Relaxed structures from a DFT study of SiO2 (P41212); α-cristobalite structure, in tension along [001]

They can include metastable forms, forms that only their symmetry keeps from distorting, and reference structures, such as a clean host or a free molecule. Many lattices were held, and may come from another functional.

The crystal (SiO2), relaxed in r2SCAN with its tensile strain held at 1% and its other strains free:
{"group": "P4_12_12", "cell": {"a": 4.978, "c": 6.968}, "sites": [["O", "8b", 0.1077, 0.7614, 0.9302], ["Si", "4a", 0.1986, 0.1986, 0.5]]}

The crystal (SiO2), relaxed in r2SCAN with its tensile strain held at 2.5% and its other strains free:
{"group": "P4_12_12", "cell": {"a": 4.987, "c": 7.071}, "sites": [["O", "8b", 0.1021, 0.2399, 0.8233], ["Si", "4a", 0.2017, 0.7983, 0.25]]}

The crystal (SiO2), relaxed in r2SCAN with its tensile strain held at 5% and its other strains free:
{"group": "P4_12_12", "cell": {"a": 5.011, "c": 7.243}, "sites": [["O", "8b", 0.0904, 0.2422, 0.83], ["Si", "4a", 0.2078, 0.7922, 0.25]]}

The crystal (SiO2), relaxed in r2SCAN with its tensile strain held at 7.5% and its other strains free:
{"group": "P4_12_12", "cell": {"a": 5.033, "c": 7.416}, "sites": [["O", "8b", 0.0774, 0.7556, 0.9129], ["Si", "4a", 0.2145, 0.2145, 0.5]]}

The crystal (SiO2), relaxed in r2SCAN with its tensile strain held at 10% and its other strains free:
{"group": "P4_12_12", "cell": {"a": 5.062, "c": 7.588}, "sites": [["O", "8b", 0.0601, 0.2466, 0.8459], ["Si", "4a", 0.2229, 0.7771, 0.25]]}

The crystal (SiO2), relaxed in r2SCAN with its tensile strain held at 12.5% and its other strains free:
{"group": "P4_12_12", "cell": {"a": 5.09, "c": 7.761}, "sites": [["O", "8b", 0.0358, 0.2488, 0.8579], ["Si", "4a", 0.2341, 0.7659, 0.25]]}

The crystal (SiO2), relaxed in r2SCAN with its tensile strain held at 15% and its other strains free:
{"group": "P4_12_12", "cell": {"a": 5.085, "c": 7.933}, "sites": [["O", "8b", 0.0042, 0.75, 0.877], ["Si", "4a", 0.2482, 0.2482, 0.5]]}

The crystal (SiO2), relaxed in r2SCAN with its tensile strain held at 17.5% and its other strains free:
{"group": "P4_12_12", "cell": {"a": 5.04, "c": 8.106}, "sites": [["O", "8b", 0.0005, 0.2498, 0.8748], ["Si", "4a", 0.2497, 0.7503, 0.25]]}

The crystal (SiO2), relaxed in r2SCAN with its tensile strain held at 16.25% and its other strains free:
{"group": "P4_12_12", "cell": {"a": 5.062, "c": 8.02}, "sites": [["O", "8b", 0.0027, 0.75, 0.3762], ["Si", "4a", 0.2488, 0.2488, 0]]}

The crystal (SiO2), relaxed in r2SCAN with its tensile strain held at 15.62% and its other strains free:
{"group": "P4_12_12", "cell": {"a": 5.073, "c": 7.976}, "sites": [["O", "8b", 0.0024, 0.7499, 0.3761], ["Si", "4a", 0.249, 0.249, 0]]}

The crystal (SiO2), relaxed in r2SCAN with its tensile strain held at 20% and its other strains free:
{"group": "P4_12_12", "cell": {"a": 4.993, "c": 8.278}, "sites": [["O", "8b", 0.0003, 0.7501, 0.8751], ["Si", "4a", 0.2499, 0.2499, 0.5]]}

The crystal (SiO2), relaxed in r2SCAN with its tensile strain held at 22.5% and its other strains free:
{"group": "P4_12_12", "cell": {"a": 4.949, "c": 8.451}, "sites": [["O", "8b", 0.0002, 0.75, 0.3751], ["Si", "4a", 0.2499, 0.2499, 0]]}

The crystal (SiO2), relaxed in r2SCAN with its tensile strain held at 25% and its other strains free:
{"group": "P4_12_12", "cell": {"a": 4.909, "c": 8.623}, "sites": [["O", "8b", 0.0003, 0.25, 0.8749], ["Si", "4a", 0.2499, 0.7501, 0.25]]}

The crystal (SiO2), relaxed in r2SCAN with its tensile strain held at 27.5% and its other strains free:
{"group": "P4_12_12", "cell": {"a": 4.869, "c": 8.796}, "sites": [["O", "8b", 0.0004, 0.25, 0.8749], ["Si", "4a", 0.2499, 0.7501, 0.25]]}

The crystal (SiO2), relaxed in r2SCAN with its tensile strain held at 30% and its other strains free:
{"group": "P4_12_12", "cell": {"a": 4.833, "c": 8.968}, "sites": [["O", "8b", 0.0007, 0.75, 0.3753], ["Si", "4a", 0.2497, 0.2497, 0]]}

The crystal (SiO2), relaxed in r2SCAN with its tensile strain held at 32.5% and its other strains free:
{"group": "P4_12_12", "cell": {"a": 4.796, "c": 9.141}, "sites": [["O", "8b", 0.0013, 0.25, 0.8744], ["Si", "4a", 0.2495, 0.7505, 0.25]]}

The crystal (SiO2), relaxed in r2SCAN with its tensile strain held at 35% and its other strains free:
{"group": "I4_1/amd", "origin": 2, "cell": {"a": 4.767, "c": 9.313}, "sites": [["O", "8c", 0, 0, 0], ["Si", "4a", 0, 0.25, 0.875]]}

The crystal (SiO2), relaxed in r2SCAN with its tensile strain held at 37.5% and its other strains free:
{"group": "P4_12_12", "cell": {"a": 4.735, "c": 9.485}, "sites": [["O", "8b", 0.0016, 0.25, 0.8743], ["Si", "4a", 0.2493, 0.7507, 0.25]]}

The crystal (SiO2), relaxed in r2SCAN with its tensile strain held at 40% and its other strains free:
{"group": "P4_12_12", "cell": {"a": 4.71, "c": 9.658}, "sites": [["O", "8b", 0.0005, 0.75, 0.3752], ["Si", "4a", 0.2498, 0.2498, 0]]}

The crystal (SiO2), relaxed in r2SCAN with its tensile strain held at 42.5% and its other strains free:
{"group": "P4_12_12", "cell": {"a": 4.685, "c": 9.83}, "sites": [["O", "8b", 0.0003, 0.25, 0.8749], ["Si", "4a", 0.2499, 0.7501, 0.25]]}

The crystal (SiO2), relaxed in r2SCAN with its tensile strain held at 45% and its other strains free:
{"group": "P4_12_12", "cell": {"a": 4.664, "c": 10.003}, "sites": [["O", "8b", 0.0001, 0.75, 0.375], ["Si", "4a", 0.25, 0.25, 0]]}

The crystal (SiO2), relaxed in r2SCAN with its tensile strain held at 47.5% and its other strains free:
{"group": "P4_12_12", "cell": {"a": 4.649, "c": 10.175}, "sites": [["O", "8b", 0.0002, 0.7501, 0.875], ["Si", "4a", 0.2499, 0.2499, 0.5]]}

The crystal (SiO2), relaxed in r2SCAN with its tensile strain held at 50% and its other strains free:
{"group": "P4_12_12", "cell": {"a": 4.634, "c": 10.348}, "sites": [["O", "8b", 0.0001, 0.2499, 0.875], ["Si", "4a", 0.25, 0.75, 0.25]]}

The crystal (SiO2), relaxed in r2SCAN with its tensile strain held at 52.5% and its other strains free:
{"group": "P4_12_12", "cell": {"a": 4.621, "c": 10.52}, "sites": [["O", "8b", 0.0001, 0.7501, 0.8751], ["Si", "4a", 0.25, 0.25, 0.5]]}

The crystal (SiO2), relaxed in r2SCAN with its tensile strain held at 55% and its other strains free:
{"group": "P4_12_12", "cell": {"a": 4.611, "c": 10.693}, "sites": [["O", "8b", 0.0003, 0.7501, 0.8751], ["Si", "4a", 0.2499, 0.2499, 0.5]]}

The crystal (SiO2), relaxed in r2SCAN with its tensile strain held at 57.5% and its other strains free:
{"group": "P4_12_12", "cell": {"a": 4.601, "c": 10.865}, "sites": [["O", "8b", 0.0011, 0.2499, 0.8745], ["Si", "4a", 0.2496, 0.7504, 0.25]]}

The crystal (SiO2), relaxed in r2SCAN with its tensile strain held at 56.25% and its other strains free:
{"group": "P4_12_12", "cell": {"a": 4.606, "c": 10.779}, "sites": [["O", "8b", 0.0009, 0.2499, 0.8746], ["Si", "4a", 0.2497, 0.7503, 0.25]]}

The crystal (SiO2), relaxed in r2SCAN with its tensile strain held at 55% and its other strains free:
{"group": "P4_12_12", "cell": {"a": 4.414, "c": 10.693}, "sites": [["O", "8b", 0.0465, 0.6926, 0.9034], ["Si", "4a", 0.2323, 0.2323, 0.5]]}

The crystal (SiO2), relaxed in r2SCAN with its tensile strain held at 53.75% and its other strains free:
{"group": "P4_12_12", "cell": {"a": 4.616, "c": 10.606}, "sites": [["O", "8b", 0.0002, 0.2499, 0.8749], ["Si", "4a", 0.2499, 0.7501, 0.25]]}

The crystal (SiO2), relaxed in r2SCAN with its tensile strain held at 53.75% and its other strains free:
{"group": "P4_12_12", "cell": {"a": 4.48, "c": 10.606}, "sites": [["O", "8b", 0.0432, 0.7075, 0.8997], ["Si", "4a", 0.2342, 0.2342, 0.5]]}

The crystal (SiO2), relaxed in r2SCAN with its tensile strain held at 52.5% and its other strains free:
{"group": "P4_12_12", "cell": {"a": 4.557, "c": 10.52}, "sites": [["O", "8b", 0.0341, 0.2779, 0.8557], ["Si", "4a", 0.2377, 0.7623, 0.25]]}

The crystal (SiO2), relaxed in r2SCAN with its tensile strain held at 51.25% and its other strains free:
{"group": "P4_12_12", "cell": {"a": 4.627, "c": 10.434}, "sites": [["O", "8b", 0.0047, 0.2502, 0.8721], ["Si", "4a", 0.2483, 0.7517, 0.25]]}

The crystal (SiO2), relaxed in PBEsol with its tensile strain held at 1% and its other strains free:
{"group": "P4_12_12", "cell": {"a": 5.032, "c": 7.071}, "sites": [["O", "8b", 0.0998, 0.2401, 0.8232], ["Si", "4a", 0.2033, 0.7967, 0.25]]}

The crystal (SiO2), relaxed in PBEsol with its tensile strain held at 2.5% and its other strains free:
{"group": "P4_12_12", "cell": {"a": 5.045, "c": 7.176}, "sites": [["O", "8b", 0.093, 0.2415, 0.8272], ["Si", "4a", 0.2068, 0.7932, 0.25]]}

The crystal (SiO2), relaxed in PBEsol with its tensile strain held at 5% and its other strains free:
{"group": "P4_12_12", "cell": {"a": 5.066, "c": 7.351}, "sites": [["O", "8b", 0.0808, 0.2437, 0.8342], ["Si", "4a", 0.2131, 0.7869, 0.25]]}

The crystal (SiO2), relaxed in PBEsol with its tensile strain held at 7.5% and its other strains free:
{"group": "P4_12_12", "cell": {"a": 5.089, "c": 7.526}, "sites": [["O", "8b", 0.0659, 0.2459, 0.8423], ["Si", "4a", 0.2204, 0.7796, 0.25]]}

The crystal (SiO2), relaxed in PBEsol with its tensile strain held at 10% and its other strains free:
{"group": "P4_12_12", "cell": {"a": 5.111, "c": 7.701}, "sites": [["O", "8b", 0.0467, 0.752, 0.8979], ["Si", "4a", 0.2294, 0.2294, 0.5]]}

The crystal (SiO2), relaxed in PBEsol with its tensile strain held at 12.5% and its other strains free:
{"group": "P4_12_12", "cell": {"a": 5.125, "c": 7.876}, "sites": [["O", "8b", 0.0173, 0.2497, 0.8667], ["Si", "4a", 0.2425, 0.7575, 0.25]]}

The crystal (SiO2), relaxed in PBEsol with its tensile strain held at 15% and its other strains free:
{"group": "P4_12_12", "cell": {"a": 5.084, "c": 8.051}, "sites": [["O", "8b", 0.0044, 0.2499, 0.3729], ["Si", "4a", 0.2482, 0.7518, 0.75]]}

The crystal (SiO2), relaxed in PBEsol with its tensile strain held at 13.75% and its other strains free:
{"group": "P4_12_12", "cell": {"a": 5.11, "c": 7.964}, "sites": [["O", "8b", 0.0008, 0.25, 0.8746], ["Si", "4a", 0.2496, 0.7504, 0.25]]}

The crystal (SiO2), relaxed in PBEsol with its tensile strain held at 14.37% and its other strains free:
{"group": "P4_12_12", "cell": {"a": 5.098, "c": 8.007}, "sites": [["O", "8b", 0.0004, 0.75, 0.3752], ["Si", "4a", 0.2498, 0.2498, 0]]}

The crystal (SiO2), relaxed in PBEsol with its tensile strain held at 17.5% and its other strains free:
{"group": "P4_12_12", "cell": {"a": 5.04, "c": 8.226}, "sites": [["O", "8b", 0.0013, 0.7502, 0.3756], ["Si", "4a", 0.2495, 0.2495, 0]]}

The crystal (SiO2), relaxed in PBEsol with its tensile strain held at 16.25% and its other strains free:
{"group": "P4_12_12", "cell": {"a": 5.063, "c": 8.139}, "sites": [["O", "8b", 0.0013, 0.75, 0.3756], ["Si", "4a", 0.2495, 0.2495, 0]]}

The crystal (SiO2), relaxed in PBEsol with its tensile strain held at 20% and its other strains free:
{"group": "P4_12_12", "cell": {"a": 4.992, "c": 8.401}, "sites": [["O", "8b", 0.0007, 0.7501, 0.3753], ["Si", "4a", 0.2497, 0.2497, 0]]}

The crystal (SiO2), relaxed in PBEsol with its tensile strain held at 22.5% and its other strains free:
{"group": "P4_12_12", "cell": {"a": 4.95, "c": 8.576}, "sites": [["O", "8b", 0.001, 0.7501, 0.3755], ["Si", "4a", 0.2496, 0.2496, 0]]}

The crystal (SiO2), relaxed in PBEsol with its tensile strain held at 25% and its other strains free:
{"group": "P4_12_12", "cell": {"a": 4.907, "c": 8.751}, "sites": [["O", "8b", 0.0002, 0.25, 0.3749], ["Si", "4a", 0.2499, 0.7501, 0.75]]}

The crystal (SiO2), relaxed in PBEsol with its tensile strain held at 27.5% and its other strains free:
{"group": "P4_12_12", "cell": {"a": 4.87, "c": 8.926}, "sites": [["O", "8b", 0.0007, 0.75, 0.8753], ["Si", "4a", 0.2497, 0.2497, 0.5]]}

The crystal (SiO2), relaxed in PBEsol with its tensile strain held at 30% and its other strains free:
{"group": "P4_12_12", "cell": {"a": 4.83, "c": 9.101}, "sites": [["O", "8b", 0.0011, 0.75, 0.3755], ["Si", "4a", 0.2495, 0.2495, 0]]}

The crystal (SiO2), relaxed in PBEsol with its tensile strain held at 32.5% and its other strains free:
{"group": "I4_1/amd", "origin": 2, "cell": {"a": 4.799, "c": 9.276}, "sites": [["O", "8c", 0, 0, 0], ["Si", "4a", 0, 0.25, 0.875]]}

The crystal (SiO2), relaxed in PBEsol with its tensile strain held at 35% and its other strains free:
{"group": "P4_12_12", "cell": {"a": 4.765, "c": 9.451}, "sites": [["O", "8b", 0.0014, 0.75, 0.3756], ["Si", "4a", 0.2494, 0.2494, 0]]}

The crystal (SiO2), relaxed in PBEsol with its tensile strain held at 37.5% and its other strains free:
{"group": "P4_12_12", "cell": {"a": 4.737, "c": 9.626}, "sites": [["O", "8b", 0.0004, 0.75, 0.8752], ["Si", "4a", 0.2498, 0.2498, 0.5]]}

The crystal (SiO2), relaxed in PBEsol with its tensile strain held at 40% and its other strains free:
{"group": "P4_12_12", "cell": {"a": 4.711, "c": 9.801}, "sites": [["O", "8b", 0.0001, 0.75, 0.375], ["Si", "4a", 0.25, 0.25, 0]]}

The crystal (SiO2), relaxed in PBEsol with its tensile strain held at 42.5% and its other strains free:
{"group": "P4_12_12", "cell": {"a": 4.692, "c": 9.976}, "sites": [["O", "8b", 0.0003, 0.2499, 0.8749], ["Si", "4a", 0.2499, 0.7501, 0.25]]}

The crystal (SiO2), relaxed in PBEsol with its tensile strain held at 45% and its other strains free:
{"group": "P4_12_12", "cell": {"a": 4.671, "c": 10.151}, "sites": [["O", "8b", 0, 0.2499, 0.375], ["Si", "4a", 0.2499, 0.7501, 0.75]]}

The crystal (SiO2), relaxed in PBEsol with its tensile strain held at 50% and its other strains free:
{"group": "I4_1/amd", "origin": 2, "cell": {"a": 4.641, "c": 10.501}, "sites": [["O", "8c", 0, 0, 0], ["Si", "4a", 0, 0.25, 0.875]]}

The crystal (SiO2), relaxed in PBEsol with its tensile strain held at 52.5% and its other strains free:
{"group": "P4_12_12", "cell": {"a": 4.63, "c": 10.676}, "sites": [["O", "8b", 0.0003, 0.25, 0.3749], ["Si", "4a", 0.2499, 0.7501, 0.75]]}

The crystal (SiO2), relaxed in PBEsol with its tensile strain held at 55% and its other strains free:
{"group": "P4_12_12", "cell": {"a": 4.618, "c": 10.851}, "sites": [["O", "8b", 0.0014, 0.25, 0.3744], ["Si", "4a", 0.2496, 0.7504, 0.75]]}

The crystal (SiO2), relaxed in PBEsol with its tensile strain held at 53.75% and its other strains free:
{"group": "P4_12_12", "cell": {"a": 4.623, "c": 10.764}, "sites": [["O", "8b", 0.0011, 0.75, 0.3755], ["Si", "4a", 0.2497, 0.2497, 0]]}

The crystal (SiO2), relaxed in PBEsol with its tensile strain held at 52.5% and its other strains free:
{"group": "P4_12_12", "cell": {"a": 4.469, "c": 10.676}, "sites": [["O", "8b", 0.0456, 0.7009, 0.4016], ["Si", "4a", 0.2353, 0.2353, 0]]}

The crystal (SiO2), relaxed in PBEsol with its tensile strain held at 51.25% and its other strains free:
{"group": "P4_12_12", "cell": {"a": 4.635, "c": 10.589}, "sites": [["O", "8b", 0.0002, 0.75, 0.3751], ["Si", "4a", 0.25, 0.25, 0]]}

The crystal (SiO2), relaxed in PBEsol with its tensile strain held at 51.25% and its other strains free:
{"group": "P4_12_12", "cell": {"a": 4.524, "c": 10.589}, "sites": [["O", "8b", 0.0428, 0.7147, 0.3981], ["Si", "4a", 0.2367, 0.2367, 0]]}

The crystal (SiO2), relaxed in PBEsol with its tensile strain held at 50% and its other strains free:
{"group": "P4_12_12", "cell": {"a": 4.567, "c": 10.501}, "sites": [["O", "8b", 0.0387, 0.2746, 0.3554], ["Si", "4a", 0.2383, 0.7617, 0.75]]}

The crystal (SiO2), relaxed in PBEsol with its tensile strain held at 47.5% and its other strains free:
{"group": "P4_12_12", "cell": {"a": 4.655, "c": 10.326}, "sites": [["O", "8b", 0.0066, 0.7503, 0.3781], ["Si", "4a", 0.2481, 0.2481, 0]]}

The crystal (SiO2), relaxed in RPBE with its tensile strain held at 1% and its other strains free:
{"group": "P4_12_12", "cell": {"a": 5.138, "c": 7.252}, "sites": [["O", "8b", 0.0823, 0.2432, 0.8317], ["Si", "4a", 0.212, 0.788, 0.25]]}

The crystal (SiO2), relaxed in RPBE with its tensile strain held at 2.5% and its other strains free:
{"group": "P4_12_12", "cell": {"a": 5.141, "c": 7.359}, "sites": [["O", "8b", 0.0762, 0.2443, 0.8356], ["Si", "4a", 0.2151, 0.7849, 0.25]]}

The crystal (SiO2), relaxed in RPBE with its tensile strain held at 5% and its other strains free:
{"group": "P4_12_12", "cell": {"a": 5.147, "c": 7.539}, "sites": [["O", "8b", 0.0644, 0.246, 0.8424], ["Si", "4a", 0.221, 0.779, 0.25]]}

The crystal (SiO2), relaxed in RPBE with its tensile strain held at 7.5% and its other strains free:
{"group": "P4_12_12", "cell": {"a": 5.156, "c": 7.718}, "sites": [["O", "8b", 0.0487, 0.2478, 0.8509], ["Si", "4a", 0.2285, 0.7715, 0.25]]}

The crystal (SiO2), relaxed in RPBE with its tensile strain held at 10% and its other strains free:
{"group": "P4_12_12", "cell": {"a": 5.164, "c": 7.898}, "sites": [["O", "8b", 0.0255, 0.7506, 0.8874], ["Si", "4a", 0.2389, 0.2389, 0.5]]}

The crystal (SiO2), relaxed in RPBE with its tensile strain held at 12.5% and its other strains free:
{"group": "P4_12_12", "cell": {"a": 5.135, "c": 8.077}, "sites": [["O", "8b", 0.0025, 0.2499, 0.8739], ["Si", "4a", 0.2489, 0.7511, 0.25]]}

The crystal (SiO2), relaxed in RPBE with its tensile strain held at 15% and its other strains free:
{"group": "P4_12_12", "cell": {"a": 5.089, "c": 8.257}, "sites": [["O", "8b", 0.0009, 0.7501, 0.3754], ["Si", "4a", 0.2497, 0.2497, 0]]}

The crystal (SiO2), relaxed in RPBE with its tensile strain held at 13.75% and its other strains free:
{"group": "P4_12_12", "cell": {"a": 5.114, "c": 8.167}, "sites": [["O", "8b", 0.0023, 0.75, 0.3761], ["Si", "4a", 0.2491, 0.2491, 0]]}

The crystal (SiO2), relaxed in RPBE with its tensile strain held at 17.5% and its other strains free:
{"group": "P4_12_12", "cell": {"a": 5.042, "c": 8.436}, "sites": [["O", "8b", 0.0002, 0.2499, 0.8749], ["Si", "4a", 0.2499, 0.7501, 0.25]]}

The crystal (SiO2), relaxed in RPBE with its tensile strain held at 20% and its other strains free:
{"group": "P4_12_12", "cell": {"a": 4.999, "c": 8.616}, "sites": [["O", "8b", 0.001, 0.25, 0.8745], ["Si", "4a", 0.2496, 0.7504, 0.25]]}

The crystal (SiO2), relaxed in RPBE with its tensile strain held at 22.5% and its other strains free:
{"group": "P4_12_12", "cell": {"a": 4.959, "c": 8.795}, "sites": [["O", "8b", 0.0013, 0.2501, 0.8744], ["Si", "4a", 0.2496, 0.7504, 0.25]]}

The crystal (SiO2), relaxed in RPBE with its tensile strain held at 25% and its other strains free:
{"group": "P4_12_12", "cell": {"a": 4.918, "c": 8.975}, "sites": [["O", "8b", 0.0005, 0.2501, 0.8748], ["Si", "4a", 0.2499, 0.7501, 0.25]]}

The crystal (SiO2), relaxed in RPBE with its tensile strain held at 27.5% and its other strains free:
{"group": "P4_12_12", "cell": {"a": 4.884, "c": 9.154}, "sites": [["O", "8b", 0.0002, 0.7499, 0.3751], ["Si", "4a", 0.2499, 0.2499, 0]]}

The crystal (SiO2), relaxed in RPBE with its tensile strain held at 30% and its other strains free:
{"group": "P4_12_12", "cell": {"a": 4.847, "c": 9.334}, "sites": [["O", "8b", 0.0009, 0.25, 0.8746], ["Si", "4a", 0.2496, 0.7504, 0.25]]}

The crystal (SiO2), relaxed in RPBE with its tensile strain held at 32.5% and its other strains free:
{"group": "P4_12_12", "cell": {"a": 4.82, "c": 9.513}, "sites": [["O", "8b", 0.0024, 0.25, 0.874], ["Si", "4a", 0.249, 0.751, 0.25]]}

The crystal (SiO2), relaxed in RPBE with its tensile strain held at 35% and its other strains free:
{"group": "P4_12_12", "cell": {"a": 4.789, "c": 9.693}, "sites": [["O", "8b", 0.0009, 0.75, 0.8754], ["Si", "4a", 0.2497, 0.2497, 0.5]]}

The crystal (SiO2), relaxed in RPBE with its tensile strain held at 37.5% and its other strains free:
{"group": "P4_12_12", "cell": {"a": 4.766, "c": 9.872}, "sites": [["O", "8b", 0.0003, 0.7499, 0.8751], ["Si", "4a", 0.2499, 0.2499, 0.5]]}

The crystal (SiO2), relaxed in RPBE with its tensile strain held at 40% and its other strains free:
{"group": "P4_12_12", "cell": {"a": 4.748, "c": 10.052}, "sites": [["O", "8b", 0.0001, 0.7498, 0.875], ["Si", "4a", 0.25, 0.75, 0.75]]}

The crystal (SiO2), relaxed in RPBE with its tensile strain held at 42.5% and its other strains free:
{"group": "I4_122", "cell": {"a": 4.73, "c": 10.231}, "sites": [["O", "8f", 0.0002, 0.75, 0.125], ["Si", "4a", 0, 0, 0]]}

The crystal (SiO2), relaxed in RPBE with its tensile strain held at 45% and its other strains free:
{"group": "P4_12_12", "cell": {"a": 4.716, "c": 10.411}, "sites": [["O", "8b", 0, 0.7498, 0.375], ["Si", "4a", 0.25, 0.25, 0]]}

The crystal (SiO2), relaxed in RPBE with its tensile strain held at 47.5% and its other strains free:
{"group": "P4_12_12", "cell": {"a": 4.704, "c": 10.59}, "sites": [["O", "8b", 0.0002, 0.2501, 0.3749], ["Si", "4a", 0.25, 0.75, 0.75]]}

The crystal (SiO2), relaxed in RPBE with its tensile strain held at 50% and its other strains free:
{"group": "P4_12_12", "cell": {"a": 4.692, "c": 10.77}, "sites": [["O", "8b", 0.0008, 0.7499, 0.3753], ["Si", "4a", 0.2498, 0.2498, 0]]}

The crystal (SiO2), relaxed in RPBE with its tensile strain held at 52.5% and its other strains free:
{"group": "P4_12_12", "cell": {"a": 4.487, "c": 10.949}, "sites": [["O", "8b", 0.052, 0.3074, 0.3406], ["Si", "4a", 0.2279, 0.7721, 0.75]]}

The crystal (SiO2), relaxed in RPBE with its tensile strain held at 50% and its other strains free:
{"group": "P4_12_12", "cell": {"a": 4.571, "c": 10.77}, "sites": [["O", "8b", 0.0456, 0.2909, 0.3465], ["Si", "4a", 0.2318, 0.7682, 0.75]]}

The crystal (SiO2), relaxed in RPBE with its tensile strain held at 48.75% and its other strains free:
{"group": "P4_12_12", "cell": {"a": 4.699, "c": 10.68}, "sites": [["O", "8b", 0.0007, 0.7499, 0.3753], ["Si", "4a", 0.2498, 0.2498, 0]]}

The crystal (SiO2), relaxed in RPBE with its tensile strain held at 48.75% and its other strains free:
{"group": "P4_12_12", "cell": {"a": 4.609, "c": 10.68}, "sites": [["O", "8b", 0.0426, 0.7164, 0.4005], ["Si", "4a", 0.2335, 0.2335, 0]]}

The crystal (SiO2), relaxed in RPBE with its tensile strain held at 47.5% and its other strains free:
{"group": "P4_12_12", "cell": {"a": 4.63, "c": 10.59}, "sites": [["O", "8b", 0.0396, 0.279, 0.3522], ["Si", "4a", 0.2356, 0.7644, 0.75]]}

The crystal (SiO2), relaxed in RPBE with its tensile strain held at 46.25% and its other strains free:
{"group": "P4_12_12", "cell": {"a": 4.709, "c": 10.501}, "sites": [["O", "8b", 0.0001, 0.7498, 0.3751], ["Si", "4a", 0.25, 0.25, 0]]}

The crystal (SiO2), relaxed in RPBE with its tensile strain held at 46.25% and its other strains free:
{"group": "P4_12_12", "cell": {"a": 4.66, "c": 10.501}, "sites": [["O", "8b", 0.0341, 0.2711, 0.3563], ["Si", "4a", 0.2381, 0.7619, 0.75]]}

The crystal (SiO2), relaxed in RPBE with its tensile strain held at 45% and its other strains free:
{"group": "P4_12_12", "cell": {"a": 4.681, "c": 10.411}, "sites": [["O", "8b", 0.03, 0.7355, 0.3904], ["Si", "4a", 0.2402, 0.2402, 0]]}

The crystal (SiO2), relaxed in RPBE with its tensile strain held at 43.75% and its other strains free:
{"group": "P4_12_12", "cell": {"a": 4.722, "c": 10.321}, "sites": [["O", "8b", 0.0068, 0.2494, 0.3717], ["Si", "4a", 0.2478, 0.7522, 0.75]]}
